DFT results

Mn2Rh9Cu (P4/mmm, #123) by r2SCAN meta-GGA -> formation energy -0.12 eV/atom
CuMnIrO6 (P-1, #2) by r2SCAN+U -> formation energy -1.09 eV/atom
La8NiRh5 (I-4) by r2SCAN meta-GGA -> formation energy -0.66 eV/atom
KNaNpBr6 (P-31c) by r2SCAN+rVV10 -> formation energy -1.76 eV/atom
Hf3Co2Ir (P4/mmm, #123) by r2SCAN meta-GGA -> formation energy -0.61 eV/atom
Na2CuHgBr6 (P1, #1) by r2SCAN+U+rVV10 -> formation energy -0.96 eV/atom
Ba2Mg3Cu2 (C2/m, #12) by r2SCAN meta-GGA -> formation energy -0.03 eV/atom
AcFeHfO5 (C2/c, #15) by r2SCAN+U -> formation energy -3.19 eV/atom
Zr4PS5 (C2/m, #12) by r2SCAN meta-GGA -> formation energy -1.76 eV/atom
Ca3Ag8 (Im-3m, #229) by r2SCAN meta-GGA -> formation energy -0.21 eV/atom
TaNi2Te2Se (P21/m, #11) by r2SCAN+rVV10 -> formation energy -0.47 eV/atom
KYNb6F18 (R3, #146) by r2SCAN meta-GGA -> formation energy -3.21 eV/atom